Computed values

Crystal  Symmetry  System  Theory  Result  lab value
CsVTeO6  P41  -  r2SCAN  enthalpy of formation -1.87 eV atom⁻¹  -
CaCd<sub>3</sub>  Pm-3m  wavelength: 532, thickness: 10  PBEsol  chroma √(a*² + b*²) 6; integrated solar absorptance A<sub>sol</sub> of an optically flat surface 13 %; visible light transmittance of a film 10 nm thick 44 %; width of the hyperbolic energy window 0.00 eV; absolute reflectance anisotropy between polarizations at 532 nm 0 points  -
Ra<sub>2</sub>LaI<sub>2</sub>Br<sub>5</sub>  P2<sub>1</sub>/m  -  r2SCAN, of the electrons alone  optical birefringence 0.096; optical index n 1.965  -
C15 UOs<sub>2</sub>  -  -  r2SCAN  Fermi velocity 2.02 10⁵ m/s  -
Na<sub>2</sub>SrTa<sub>2</sub>O<sub>7</sub>  I4/mmm  -  r2SCAN, averaged at 300 K  average hole effective mass 3.41 m0  -
α-LaS2  P21/c  -  r2SCAN+rVV10  D<sub>calc</sub> 4.88 g/cm3; energy relative to competing phases -12 meV per atom; atomization energy per atom 5.64 eV atom⁻¹  LaS2 (cubic): density 4.83 g/cm³; LaS2 (phase not stated): cohesive energy 377.81 kcal/mol, or 5.4611 eV per atom
LuCuTeSe  P2<sub>1</sub>/m  -  r2SCAN  D<sub>calc</sub> 7.21 g/cm3; atomization energy per atom 4.41 eV atom⁻¹  -
RbNaSn2P2  P-6m2  gap: HSE06, wavelength: 589, thickness: 500  r2SCAN  computed Kane energy at the minimum direct band gap 2.20 eV  -
GeSi  P6<sub>3</sub>mc  temperature: 300, doping: 20  scattering in proportion to the density of states in r2SCAN with spin-orbit coupling  Seebeck coefficient at 300 K and an electron concentration of 10²⁰ cm⁻³ with a scattering rate proportional to the density of states -147 μV/K; thermoelectric power for 10²⁰ holes/cm³ at 300 K in the DOS scattering model 46 μV/K  -
Cs<sub>2</sub>Ni<sub>3</sub>Se<sub>4</sub>  Fmmm  -  r2SCAN  optical permittivity ε<sub>opt</sub> 6.78; lowest optic-mode frequency ω<sub>opt</sub>,min 50 cm⁻¹; highest Γ-point phonon frequency including LO–TO splitting 297 cm⁻¹; largest principal refractive index 2.82; mean Born effective charge Z* of nickel 0.04 e  -
NaSrSCl  P4/mmm  -  optB86b-vdW  V/N 25.4 Å³/atom  -
BiInSe<sub>3</sub>  R3m  -  HSE06  computed E<sub>g</sub>^dir 1.27 eV  -